Relaxed structures from a DFT study of a free-standing (-111) film of 6 cation layers cut from monoclinic (P21/c) ZrO2; 2×1 cell, bare, doped with 2 La for Zr and 1 O vacancy per 89 Å² cell

They can include metastable forms, forms that only their symmetry keeps from distorting, and reference structures, such as a clean host or a free molecule. Many lattices were held, and may come from another functional. Learned potentials proposed many of the starting structures, and made any amorphous part.

A film (2 La, 95 O and 46 Zr atoms), relaxed in r2SCAN+rVV10:
143
Lattice="13.5194 0 0 3.2553 6.5656 0 0 0 32.3" pbc="T T F"
O 8.564 4.411 6.977
O 15.323 4.411 6.977
O 5.577 3.542 7.413
O 12.336 3.542 7.414
O 0.305 0.184 7.51
O 7.064 0.184 7.51
O 3.407 2.369 7.872
O 10.166 2.368 7.871
Zr 3.574 4.498 7.86
Zr 10.334 4.497 7.861
Zr 5.42 1.586 8.131
Zr 12.179 1.586 8.131
O 7.298 6.556 8.148
O 14.058 6.556 8.148
Zr 2.088 0.878 8.409
Zr 8.848 0.878 8.408
Zr 7.193 4.488 8.403
Zr 13.952 4.488 8.404
O 7.384 2.326 8.923
O 14.143 2.326 8.924
O 5.186 5.451 9.122
O 11.945 5.452 9.122
O 2.389 4.589 9.473
O 9.149 4.587 9.475
O 5.165 1.896 10.101
O 11.922 1.897 10.101
O 2.377 1.156 10.488
O 9.136 1.158 10.488
O 6.937 4.281 10.708
O 13.696 4.283 10.708
Zr 7.148 2.088 11.038
Zr 13.904 2.087 11.038
O 0.186 0.031 11.156
O 6.946 0.031 11.156
Zr 5.415 5.658 11.266
Zr 12.173 5.66 11.269
Zr 8.891 5.034 11.465
Zr 15.649 5.036 11.463
O 4.102 4.118 11.617
O 10.863 4.119 11.618
Zr 3.88 2.086 11.732
Zr 10.637 2.088 11.735
O 7.382 6.451 12.04
O 14.137 6.453 12.042
O 1.906 2.994 12.241
O 8.667 2.994 12.249
O 5.833 2.198 12.613
O 12.589 2.199 12.613
O 5.192 6.134 13.291
O 11.946 6.134 13.296
O 9.132 5.303 13.674
O 15.888 5.304 13.67
O 3.651 1.867 13.877
O 10.408 1.873 13.881
Zr 7.147 6.222 14.198
Zr 13.896 6.221 14.198
O 6.94 4.178 14.307
O 13.69 4.179 14.297
Zr 2.14 3.286 14.452
Zr 8.901 3.291 14.472
Zr 5.638 2.613 14.624
Zr 12.382 2.625 14.624
O 7.599 1.725 14.773
O 14.349 1.727 14.766
Zr 3.888 6.25 14.866
Zr 10.644 6.245 14.882
O 4.134 4.035 15.191
O 10.877 4.039 15.218
O 5.404 0.601 15.408
O 12.158 0.603 15.403
O 5.847 6.339 15.79
O 12.604 6.34 15.797
O 1.928 3.74 16.432
O 8.681 3.73 16.472
O 5.885 2.906 16.839
O 12.631 2.901 16.834
O 3.654 6.028 17.03
O 10.404 6.043 17.046
Zr 3.918 3.825 17.331
Zr 10.633 3.827 17.387
O 3.692 1.78 17.466
O 10.438 1.781 17.483
Zr 5.648 0.89 17.642
Zr 12.411 0.875 17.598
Zr 2.392 0.214 17.788
Zr 9.118 0.231 17.796
O 7.601 5.89 17.948
O 14.355 5.893 17.945
Zr 14.134 3.851 18.016
Zr 7.392 3.844 18.079
O 0.884 1.633 18.352
O 7.606 1.64 18.397
O 5.406 4.764 18.579
O 12.155 4.776 18.567
O 2.59 3.919 18.884
O 9.343 3.942 18.98
O 12.224 1.334 19.604
O 5.421 1.277 19.667
O 2.633 0.511 20.029
O 9.358 0.511 20.007
O 7.149 3.645 20.243
O 13.916 3.624 20.172
Zr 14.18 1.426 20.493
Zr 7.334 1.419 20.591
O 3.684 5.959 20.606
O 10.443 5.94 20.688
Zr 2.412 4.365 20.842
Zr 5.647 5.058 20.812
Zr 12.394 5.05 20.786
O 4.333 3.469 21.048
Zr 9.104 4.411 21.035
Zr 10.886 1.464 21.129
O 11.092 3.482 21.079
Zr 4.166 1.422 21.309
O 14.443 5.811 21.395
O 7.568 5.792 21.643
O 8.892 2.334 21.773
O 2.12 2.371 21.75
O 12.898 1.64 22.145
O 6.091 1.565 22.202
O 5.316 5.391 22.826
O 12.339 5.422 22.815
O 2.566 4.633 23.002
O 9.407 4.587 23.117
O 10.688 1.117 23.224
O 3.741 1.228 23.434
Zr 14.319 5.575 23.471
Zr 9.2 2.531 23.874
Zr 2.284 2.651 23.872
Zr 7.311 5.583 23.9
Zr 12.569 1.909 24.113
O 7.413 3.571 24.177
O 13.897 3.675 24.249
Zr 4.114 5.569 24.432
O 1.004 1.174 24.487
La 5.731 2.111 24.581
La 10.863 5.476 24.642
O 8.158 1.147 24.831
O 15.61 6.491 24.816
O 10.97 3.045 24.89
O 3.716 3.528 25.014
O 8.771 6.401 25.047
O 5.851 5.531 25.323

A film (2 La, 95 O and 46 Zr atoms), relaxed in r2SCAN+rVV10:
143
Lattice="13.5194 0 0 3.2553 6.5656 0 0 0 32.3" pbc="T T F"
O 8.556 4.401 7
O 15.315 4.4 6.998
O 5.568 3.532 7.435
O 12.327 3.533 7.435
O 0.293 0.176 7.536
O 7.053 0.176 7.537
O 3.397 2.363 7.904
O 10.157 2.363 7.903
Zr 3.564 4.489 7.884
Zr 10.325 4.489 7.887
Zr 5.41 1.578 8.154
Zr 12.169 1.578 8.154
O 7.286 6.548 8.159
O 14.045 6.548 8.159
Zr 2.078 0.869 8.432
Zr 8.838 0.869 8.432
Zr 7.183 4.48 8.425
Zr 13.942 4.481 8.424
O 7.375 2.318 8.948
O 14.134 2.318 8.948
O 5.177 5.442 9.143
O 11.936 5.443 9.146
O 2.375 4.588 9.494
O 9.136 4.586 9.498
O 5.156 1.88 10.125
O 11.913 1.882 10.124
O 2.367 1.145 10.511
O 9.126 1.147 10.512
O 6.927 4.272 10.732
O 13.686 4.273 10.731
Zr 7.139 2.078 11.061
Zr 13.894 2.077 11.061
O 0.177 0.022 11.186
O 6.939 0.022 11.19
Zr 5.404 5.648 11.29
Zr 12.164 5.65 11.294
Zr 8.882 5.023 11.49
Zr 15.639 5.025 11.486
O 4.09 4.106 11.63
O 10.852 4.107 11.634
Zr 3.869 2.076 11.757
Zr 10.628 2.077 11.759
O 7.373 6.44 12.066
O 14.128 6.442 12.067
O 1.897 2.982 12.265
O 8.657 2.983 12.273
O 5.822 2.197 12.635
O 12.577 2.192 12.635
O 5.183 6.109 13.315
O 11.941 6.114 13.323
O 9.125 5.286 13.7
O 15.879 5.289 13.695
O 3.641 1.853 13.899
O 10.399 1.858 13.905
Zr 7.134 6.207 14.219
Zr 13.892 6.206 14.225
O 6.933 4.165 14.347
O 13.683 4.165 14.325
Zr 2.129 3.272 14.479
Zr 8.895 3.275 14.497
Zr 5.628 2.599 14.646
Zr 12.374 2.608 14.65
O 7.59 1.708 14.79
O 14.338 1.711 14.781
Zr 3.875 6.236 14.893
Zr 10.642 6.228 14.905
O 4.122 4.018 15.22
O 10.873 4.022 15.242
O 5.397 0.584 15.427
O 12.148 0.59 15.431
O 5.832 6.34 15.808
O 12.601 6.321 15.828
O 1.913 3.714 16.463
O 8.685 3.703 16.498
O 5.88 2.881 16.865
O 12.619 2.89 16.859
O 3.639 6.013 17.052
O 10.405 6.017 17.07
Zr 3.896 3.807 17.358
Zr 10.642 3.808 17.412
O 3.686 1.763 17.495
O 10.429 1.762 17.521
Zr 5.645 0.861 17.64
Zr 12.398 0.864 17.646
Zr 2.36 0.212 17.806
Zr 9.135 0.188 17.834
O 7.582 5.875 17.947
O 14.356 5.865 17.981
Zr 7.384 3.836 18.083
Zr 14.119 3.82 18.062
O 0.844 1.619 18.384
O 7.634 1.613 18.412
O 12.145 4.745 18.628
O 5.4 4.754 18.579
O 2.576 3.876 18.92
O 9.344 3.975 19.002
O 12.171 1.334 19.643
O 5.464 1.222 19.666
O 2.607 0.514 20.019
O 9.36 0.464 20.072
O 7.136 3.601 20.229
O 13.904 3.612 20.221
O 3.671 5.925 20.547
Zr 7.396 1.396 20.558
Zr 14.107 1.406 20.57
Zr 5.639 5.04 20.78
Zr 2.395 4.362 20.88
Zr 12.411 5.009 20.911
O 10.482 5.932 20.87
Zr 9.101 4.388 21.027
O 4.344 3.448 21.055
Zr 4.122 1.4 21.214
O 11.074 3.465 21.156
Zr 10.897 1.436 21.253
O 7.584 5.783 21.537
O 14.423 5.786 21.494
O 8.881 2.343 21.772
O 2.109 2.374 21.781
O 12.834 1.522 22.156
O 6.113 1.561 22.2
O 5.354 5.553 22.755
O 2.682 4.653 23.011
O 12.429 5.086 23.02
O 9.241 4.599 23.184
O 3.867 1.209 23.3
O 10.508 1.076 23.389
Zr 14.439 5.577 23.607
Zr 7.284 5.596 23.815
Zr 9.031 2.572 23.915
Zr 2.445 2.658 23.875
O 7.102 3.527 23.961
Zr 5.753 1.97 24.156
O 1.233 1.151 24.427
La 12.57 2.105 24.436
Zr 4.218 5.618 24.415
O 14.297 3.785 24.579
La 10.755 5.518 24.652
O 7.775 1.258 24.752
O 4.199 3.337 24.763
O 5.467 0.055 24.919
O 15.766 6.357 24.955
O 10.487 3.213 25.152
O 5.959 5.597 25.302

A film (2 La, 95 O and 46 Zr atoms), relaxed in r2SCAN+rVV10:
143
Lattice="13.5194 0 0 3.2553 6.5656 0 0 0 32.3" pbc="T T F"
O 8.564 4.424 6.981
O 15.324 4.423 6.981
O 5.575 3.558 7.416
O 12.334 3.559 7.416
O 0.301 0.202 7.518
O 7.061 0.202 7.518
O 3.405 2.392 7.895
O 10.165 2.391 7.894
Zr 3.572 4.517 7.868
Zr 10.332 4.517 7.869
O 4.036 0.008 8.131
O 10.795 0.008 8.131
Zr 5.417 1.604 8.135
Zr 12.176 1.604 8.135
Zr 2.086 0.894 8.414
Zr 8.846 0.894 8.414
Zr 7.191 4.506 8.405
Zr 13.95 4.506 8.405
O 7.382 2.344 8.929
O 14.141 2.344 8.93
O 5.185 5.468 9.127
O 11.944 5.469 9.129
O 2.38 4.621 9.478
O 9.141 4.62 9.478
O 5.163 1.899 10.107
O 11.921 1.9 10.106
O 2.374 1.169 10.494
O 9.133 1.17 10.494
O 6.933 4.297 10.714
O 13.693 4.298 10.714
Zr 7.144 2.104 11.042
Zr 13.902 2.103 11.042
O 0.185 0.048 11.177
O 6.946 0.048 11.177
Zr 5.411 5.672 11.276
Zr 12.17 5.673 11.279
Zr 8.888 5.05 11.472
Zr 15.647 5.051 11.471
O 4.096 4.13 11.61
O 10.857 4.13 11.612
Zr 3.876 2.098 11.74
Zr 10.634 2.099 11.74
O 7.378 6.465 12.051
O 14.135 6.466 12.052
O 1.904 3.007 12.249
O 8.664 3.007 12.251
O 5.827 2.224 12.616
O 12.585 2.223 12.615
O 5.191 6.128 13.304
O 11.949 6.13 13.309
O 9.13 5.31 13.683
O 15.887 5.312 13.682
O 3.649 1.876 13.884
O 10.407 1.88 13.884
Zr 7.141 6.228 14.209
Zr 13.896 6.229 14.212
O 6.938 4.187 14.33
O 13.693 4.188 14.317
Zr 2.138 3.296 14.463
Zr 8.9 3.297 14.47
Zr 5.633 2.618 14.629
Zr 12.386 2.628 14.627
O 7.594 1.729 14.763
O 14.347 1.732 14.76
Zr 3.887 6.256 14.882
Zr 10.647 6.253 14.892
O 4.13 4.04 15.207
O 10.884 4.043 15.218
O 5.403 0.605 15.417
O 12.157 0.613 15.415
O 5.843 6.361 15.803
O 12.605 6.353 15.815
O 1.925 3.728 16.451
O 8.692 3.719 16.468
O 5.882 2.898 16.845
O 12.632 2.911 16.846
O 3.649 6.034 17.042
O 10.411 6.035 17.056
Zr 3.904 3.825 17.349
Zr 10.657 3.828 17.373
O 3.695 1.781 17.497
O 10.442 1.784 17.506
Zr 5.649 0.88 17.645
Zr 12.41 0.881 17.625
Zr 2.378 0.226 17.811
Zr 9.134 0.225 17.826
O 7.596 5.885 17.944
Zr 14.138 3.844 18.047
O 14.357 5.889 17.956
Zr 7.383 3.841 18.053
O 0.867 1.637 18.375
O 7.621 1.633 18.4
O 5.404 4.766 18.573
O 12.157 4.769 18.614
O 2.584 3.926 18.908
O 9.349 3.967 18.949
O 12.201 1.315 19.629
O 5.441 1.239 19.672
O 2.628 0.513 20.043
O 9.373 0.499 20.06
O 7.148 3.624 20.208
O 13.918 3.628 20.207
Zr 7.355 1.418 20.59
Zr 14.147 1.419 20.557
O 3.685 5.939 20.596
O 10.475 5.936 20.75
Zr 5.643 5.05 20.794
Zr 12.407 5.038 20.835
Zr 2.404 4.366 20.885
Zr 9.099 4.397 20.94
O 4.337 3.452 21.039
O 11.087 3.479 21.079
Zr 10.939 1.455 21.222
Zr 4.176 1.41 21.302
O 14.386 5.788 21.504
O 7.571 5.767 21.59
O 2.135 2.376 21.789
O 8.895 2.366 21.792
O 12.875 1.575 22.14
O 6.115 1.557 22.198
O 5.354 5.379 22.816
O 9.394 4.643 23.018
O 2.638 4.681 23.007
O 12.303 5.211 23.012
O 10.616 1.134 23.369
O 3.82 1.175 23.433
Zr 14.39 5.6 23.61
Zr 9.122 2.526 23.887
Zr 2.372 2.663 23.898
Zr 7.278 5.571 23.863
O 7.407 3.532 24.178
Zr 10.66 5.468 24.278
Zr 4.146 5.581 24.444
O 1.199 1.131 24.497
La 12.585 2.101 24.461
O 14.208 3.793 24.512
O 8.086 0.906 24.606
La 5.752 2.03 24.591
O 3.854 3.497 24.998
O 10.611 3.535 25.023
O 8.896 6.275 24.979
O 15.704 6.347 24.964
O 5.932 5.523 25.319

A film (2 La, 95 O and 46 Zr atoms), relaxed in r2SCAN+rVV10:
143
Lattice="13.5194 0 0 3.2553 6.5656 0 0 0 32.5" pbc="T T F"
O 8.554 4.443 6.981
O 15.314 4.443 6.982
O 5.566 3.583 7.421
O 12.326 3.582 7.421
O 0.295 0.231 7.517
O 7.054 0.231 7.518
O 3.397 2.424 7.919
O 10.157 2.424 7.921
Zr 3.562 4.547 7.867
Zr 10.321 4.546 7.868
O 4.023 0.035 8.118
O 10.782 0.035 8.118
Zr 5.409 1.631 8.14
Zr 12.168 1.63 8.14
Zr 2.079 0.918 8.42
Zr 8.838 0.918 8.42
Zr 7.181 4.536 8.409
Zr 13.94 4.536 8.409
O 7.374 2.37 8.938
O 14.135 2.37 8.938
O 5.175 5.494 9.13
O 11.935 5.493 9.13
O 2.366 4.674 9.474
O 9.124 4.675 9.473
O 5.158 1.9 10.115
O 11.921 1.897 10.115
O 2.368 1.186 10.502
O 9.126 1.184 10.502
O 6.925 4.322 10.715
O 13.687 4.318 10.716
Zr 7.132 2.124 11.049
Zr 13.895 2.124 11.046
O 0.183 0.074 11.215
O 6.943 0.073 11.209
Zr 5.406 5.693 11.284
Zr 12.163 5.691 11.283
Zr 8.881 5.068 11.472
Zr 15.644 5.066 11.473
O 4.082 4.145 11.579
O 10.839 4.144 11.577
Zr 3.874 2.119 11.749
Zr 10.628 2.12 11.744
O 7.374 6.482 12.069
O 14.134 6.479 12.064
O 8.655 3.028 12.248
O 1.899 3.025 12.258
O 5.814 2.278 12.622
O 12.574 2.288 12.616
O 5.196 6.084 13.32
O 11.95 6.079 13.319
O 9.12 5.31 13.693
O 15.885 5.303 13.693
O 3.65 1.882 13.89
O 10.402 1.877 13.879
Zr 7.138 6.229 14.221
Zr 13.892 6.231 14.212
O 6.932 4.199 14.405
O 13.712 4.199 14.42
Zr 2.144 3.292 14.472
Zr 8.893 3.291 14.47
Zr 12.39 2.621 14.637
O 7.572 1.714 14.703
O 14.336 1.725 14.699
Zr 5.627 2.614 14.657
Zr 10.635 6.249 14.904
Zr 3.882 6.257 14.893
O 4.125 4.037 15.246
O 10.89 4.031 15.219
O 12.158 0.614 15.42
O 5.393 0.606 15.454
O 12.583 6.413 15.799
O 5.824 6.466 15.801
O 1.97 3.558 16.505
O 8.702 3.612 16.457
O 5.849 2.86 16.882
O 12.648 2.877 16.888
O 3.64 6.012 17.039
O 10.408 5.981 17.059
Zr 3.913 3.8 17.411
Zr 10.641 3.787 17.37
O 10.474 1.74 17.563
Zr 5.642 0.828 17.712
Zr 12.409 0.844 17.654
Zr 2.385 0.171 17.817
Zr 9.135 0.207 17.804
O 3.739 1.763 17.768
O 7.568 5.817 17.789
O 14.341 5.822 17.844
Zr 7.385 3.811 18.066
Zr 14.201 3.8 18.052
O 7.587 1.593 18.347
O 0.875 1.58 18.427
O 5.375 4.772 18.6
O 12.148 4.763 18.666
O 9.339 3.906 18.886
O 2.593 4.036 18.978
O 12.247 1.096 19.706
O 5.45 0.658 19.851
O 9.508 0.384 20.024
O 2.576 0.417 20.09
O 14.024 3.524 20.225
O 7.101 3.732 20.204
Zr 0.652 1.317 20.564
Zr 12.6 4.94 20.743
La 7.478 1.46 20.766
Zr 5.609 4.986 20.93
O 3.671 5.872 20.856
O 4.314 3.34 21.003
O 11.341 3.392 20.996
Zr 2.417 4.274 21.046
La 9.236 4.7 21.026
Zr 10.967 1.416 21.308
Zr 4.079 1.298 21.385
O 14.299 5.621 21.752
O 2.135 2.258 21.869
O 7.378 5.8 21.868
O 9.175 2.437 21.965
O 12.898 1.522 22.236
O 11.302 5.824 22.162
O 5.898 1.673 22.418
O 5.319 5.202 23.007
O 2.627 4.528 23.232
O 10.702 1.066 23.433
O 9.18 4.612 23.447
O 3.77 1.126 23.546
Zr 14.286 5.553 23.915
Zr 2.373 2.551 23.993
Zr 9.198 2.61 23.99
O 13.954 3.471 24.085
Zr 7.263 5.523 24.082
Zr 12.615 1.881 24.211
Zr 10.818 5.685 24.221
O 7.826 1.119 24.381
Zr 5.755 1.948 24.368
O 7.207 3.464 24.46
O 1.056 1.089 24.553
Zr 4.168 5.467 24.604
O 11.028 3.255 24.734
O 5.667 0 25.021
O 4.098 3.275 25.008
O 12.633 5.585 24.954
O 15.722 6.428 25.033
O 5.895 5.64 25.519

A film (2 La, 95 O and 46 Zr atoms), relaxed in r2SCAN+rVV10:
143
Lattice="13.5194 0 0 3.2553 6.5656 0 0 0 32.5" pbc="T T F"
O 8.569 4.405 6.985
O 15.331 4.407 6.988
O 5.581 3.541 7.425
O 12.344 3.538 7.423
O 0.311 0.184 7.521
O 7.07 0.184 7.519
O 3.412 2.371 7.897
O 10.173 2.371 7.897
Zr 3.58 4.497 7.874
Zr 10.338 4.497 7.868
Zr 5.424 1.585 8.142
Zr 12.187 1.585 8.142
O 7.299 6.555 8.144
O 14.061 6.556 8.147
Zr 2.093 0.876 8.423
Zr 8.854 0.875 8.419
Zr 7.197 4.489 8.413
Zr 13.958 4.487 8.413
O 7.389 2.325 8.935
O 14.15 2.325 8.938
O 11.952 5.448 9.129
O 5.19 5.452 9.137
O 2.39 4.599 9.485
O 9.149 4.602 9.48
O 5.169 1.882 10.113
O 11.935 1.884 10.115
O 9.143 1.15 10.499
O 2.381 1.155 10.504
O 6.941 4.281 10.719
O 13.703 4.278 10.72
Zr 7.148 2.083 11.046
Zr 13.914 2.086 11.053
O 0.195 0.03 11.181
O 6.953 0.03 11.179
Zr 5.417 5.658 11.288
Zr 12.182 5.653 11.277
Zr 8.892 5.034 11.472
Zr 15.659 5.03 11.48
O 4.105 4.113 11.619
O 10.863 4.112 11.611
Zr 10.65 2.082 11.742
Zr 3.883 2.083 11.751
O 7.376 6.447 12.062
O 14.155 6.447 12.053
O 8.673 2.989 12.249
O 1.911 2.992 12.268
O 5.832 2.207 12.619
O 12.598 2.21 12.629
O 5.184 6.106 13.324
O 11.971 6.102 13.3
O 9.13 5.29 13.678
O 15.9 5.295 13.699
O 3.653 1.864 13.893
O 10.419 1.854 13.884
Zr 7.127 6.208 14.219
Zr 13.922 6.213 14.208
O 6.943 4.169 14.342
O 13.71 4.171 14.348
Zr 8.913 3.27 14.448
Zr 2.146 3.28 14.491
Zr 5.63 2.607 14.64
Zr 12.402 2.604 14.646
O 7.597 1.708 14.737
O 14.36 1.715 14.783
Zr 3.888 6.238 14.928
Zr 10.651 6.236 14.864
O 4.12 4.017 15.245
O 10.901 4.026 15.203
O 5.399 0.586 15.416
O 12.166 0.598 15.444
O 5.838 6.343 15.822
O 12.615 6.355 15.793
O 8.718 3.665 16.449
O 1.924 3.711 16.501
O 5.901 2.838 16.823
O 12.636 2.905 16.879
O 10.416 6.029 17.005
O 3.637 6.001 17.093
Zr 3.872 3.78 17.401
Zr 10.678 3.831 17.37
O 3.686 1.745 17.513
Zr 5.648 0.862 17.604
O 10.445 1.784 17.551
Zr 12.411 0.882 17.698
Zr 2.363 0.173 17.849
Zr 9.152 0.196 17.777
O 7.611 5.873 17.912
O 14.356 5.863 17.943
Zr 7.431 3.842 18
Zr 14.151 3.826 18.085
O 0.857 1.624 18.359
O 7.607 1.563 18.403
O 5.441 4.672 18.496
O 12.141 4.795 18.603
O 9.399 4.108 18.925
O 2.604 3.883 19.065
O 12.087 1.173 19.721
O 5.419 1.388 19.704
O 2.733 0.335 20.032
O 9.307 0.499 20.066
O 7.38 3.505 20.1
O 13.845 3.768 20.249
Zr 7.414 1.432 20.528
La 0.713 1.404 20.766
O 3.596 5.73 20.776
La 5.54 4.521 20.943
Zr 12.329 5.081 20.864
O 10.36 6.023 20.917
O 11.028 3.488 20.985
Zr 9.15 4.34 20.988
Zr 15.647 4.544 21.053
Zr 4.171 1.007 21.279
Zr 10.843 1.442 21.306
O 2.766 2.613 21.723
O 7.645 5.63 21.743
O 14.236 5.865 21.708
O 8.888 2.34 21.844
O 5.929 2.081 22.115
O 12.614 1.912 22.339
O 12.177 5.159 22.928
O 5.441 5.274 23.067
O 2.491 4.661 23.228
O 9.315 4.509 23.265
O 3.911 1.045 23.446
O 10.554 1.116 23.502
Zr 2.487 2.655 23.869
O 7.741 1.002 24.022
O 1.094 1.072 23.956
Zr 9.14 2.579 23.962
Zr 14.046 5.572 24.034
Zr 7.282 5.496 24.126
Zr 5.822 1.867 24.172
Zr 12.565 1.966 24.281
O 7.248 3.428 24.539
O 14.093 3.475 24.477
Zr 10.893 5.492 24.455
Zr 4.163 5.629 24.528
O 4.186 3.278 24.809
O 10.926 3.276 24.911
O 12.471 0.021 25.007
O 8.947 6.495 24.992
O 12.628 5.73 25.403
O 5.872 5.778 25.515

A film (2 La, 95 O and 46 Zr atoms), relaxed in r2SCAN+rVV10:
143
Lattice="13.5194 0 0 3.2553 6.5656 0 0 0 32.5" pbc="T T F"
O 8.583 4.388 7
O 15.346 4.392 7.007
O 5.595 3.525 7.441
O 12.359 3.521 7.439
O 0.325 0.163 7.542
O 7.086 0.161 7.536
O 3.427 2.348 7.9
O 10.189 2.348 7.901
Zr 3.595 4.479 7.893
Zr 10.353 4.478 7.883
Zr 5.438 1.567 8.158
Zr 12.202 1.567 8.161
O 7.318 6.535 8.172
O 14.081 6.535 8.177
Zr 2.11 0.858 8.438
Zr 8.87 0.856 8.434
Zr 7.213 4.467 8.429
Zr 13.973 4.466 8.432
O 7.403 2.303 8.947
O 14.165 2.305 8.952
O 11.969 5.428 9.146
O 5.207 5.432 9.155
O 2.411 4.563 9.508
O 9.168 4.567 9.496
O 5.18 1.877 10.127
O 11.949 1.876 10.132
O 2.394 1.142 10.519
O 9.158 1.135 10.513
O 6.956 4.259 10.734
O 13.719 4.257 10.739
Zr 7.162 2.065 11.062
Zr 13.929 2.069 11.071
O 0.208 0.009 11.186
O 6.967 0.007 11.174
Zr 5.432 5.64 11.299
Zr 12.195 5.636 11.289
Zr 8.907 5.015 11.487
Zr 15.676 5.01 11.5
O 10.883 4.095 11.64
O 4.127 4.096 11.656
Zr 3.898 2.064 11.768
Zr 10.662 2.064 11.759
O 7.389 6.428 12.065
O 14.168 6.429 12.064
O 1.927 2.972 12.293
O 8.69 2.97 12.266
O 5.85 2.156 12.637
O 12.618 2.176 12.651
O 5.197 6.125 13.33
O 11.979 6.113 13.312
O 9.147 5.284 13.685
O 15.913 5.285 13.715
O 3.665 1.848 13.913
O 10.431 1.84 13.902
Zr 7.151 6.192 14.227
Zr 13.932 6.201 14.218
O 6.95 4.146 14.287
O 13.727 4.152 14.336
Zr 2.158 3.265 14.518
Zr 8.922 3.263 14.466
Zr 5.641 2.6 14.654
Zr 12.412 2.602 14.658
O 7.623 1.704 14.8
O 0.865 1.704 14.852
Zr 3.912 6.214 14.927
Zr 10.664 6.223 14.881
O 10.911 4.018 15.201
O 4.117 4.006 15.258
O 5.416 0.571 15.424
O 12.181 0.587 15.448
O 5.874 6.253 15.834
O 12.639 6.295 15.811
O 8.709 3.797 16.444
O 1.929 3.74 16.543
O 5.904 2.858 16.807
O 12.656 2.928 16.881
O 10.434 6.037 17.036
O 3.648 6.017 17.099
Zr 3.891 3.761 17.428
Zr 10.675 3.843 17.385
O 3.665 1.734 17.465
O 10.464 1.774 17.451
Zr 5.682 0.889 17.616
Zr 12.409 0.881 17.649
Zr 2.349 0.178 17.848
Zr 9.164 0.218 17.785
Zr 7.43 3.856 18.025
O 14.393 5.875 18.049
Zr 14.139 3.828 18.108
O 7.632 5.943 18.151
O 7.707 1.631 18.334
O 0.819 1.648 18.41
O 5.449 4.683 18.474
O 12.153 4.803 18.608
O 9.433 3.993 18.95
O 2.68 3.815 19.158
O 5.548 1.722 19.52
O 12.144 1.332 19.68
O 2.307 0.32 19.975
O 9.324 0.547 20.047
O 7.359 3.59 20.109
O 13.789 3.65 20.253
Zr 7.426 1.523 20.502
Zr 14.069 1.338 20.562
Zr 12.297 5.098 20.828
O 3.389 5.917 20.792
O 10.268 6.088 20.751
La 5.445 4.603 20.945
Zr 9.108 4.386 21.026
La 4.077 1.113 21.142
O 11.051 3.513 21.122
Zr 15.565 4.472 21.092
Zr 10.855 1.462 21.283
O 14.186 5.835 21.633
O 2.113 2.414 21.785
O 8.894 2.363 21.831
O 7.531 5.51 21.785
O 12.818 1.654 22.218
O 6.044 2.182 22.161
O 12.07 5.423 22.85
O 5.334 5.574 23.012
O 2.608 4.598 23.115
O 9.358 4.578 23.231
O 10.616 1.198 23.398
O 3.889 1.169 23.526
Zr 2.408 2.621 23.895
Zr 9.159 2.648 23.942
Zr 13.993 5.616 23.974
Zr 7.258 5.584 24.08
O 7.783 1.102 24.188
Zr 12.581 1.941 24.2
Zr 5.827 1.969 24.176
O 13.965 3.56 24.153
Zr 10.863 5.574 24.445
O 1.052 1.195 24.514
O 7.263 3.526 24.455
Zr 4.143 5.596 24.561
O 4.165 3.373 24.819
O 10.957 3.297 24.859
O 8.946 6.544 24.936
O 15.658 6.522 24.9
O 12.642 5.734 25.369
O 5.889 5.698 25.5
